Computed values

We ran PET-OMat-S (machine-learned potential) on the GaAlNP (112̄0) surface (P3m1, trigonal) (5.2 Å film) and found that its specific surface energy is 0.67 J/m^2.